crystal  space group  case  functional  remark  result
SrZn2As2  P-3m1, no. 164  As_Zn defect, at the chemical potential limit most favorable to the defect  r2SCAN with HSE06 band edges  further charges may be stable  formation energy at the VBM for charge state +2 1.62 eV; formation energy at the VBM for charge state +1 1.27 eV; formation energy at the VBM for charge state 0 1.88 eV; formation energy at the VBM for charge state -1 2.49 eV; formation energy at the VBM for charge state -2 3.97 eV; formation energy at the VBM for charge state -3 5.39 eV
monoclinic calcium gallate(001) slab  -  outermost layer 2 O, subsurface O, O, CaGa, CaGa, Ga, Ga, O, O, 2 O, 2 O, O, O, Ga, Ga, CaGa and Ga  r2SCAN  -  position of filled surface states above the valence band edge 1.53 eV; offset of the empty surface band minimum below the bulk CBM 0.28 eV; mean of the two principal surface stresses (tension positive) -0.7 N/m
Sc2RuAu(001) slab  P4/mmm, no. 123  outermost layer Sc, subsurface Ru  r2SCAN  -  electron work function 3.21 eV
4H-silicon carbide  -  diffusion of the Ga_Si-V_Si complex, q = -1, unpaired electrons: 2  r2SCAN  this method missed its lab check  migration barrier in the (0 0 1) plane 4.89 eV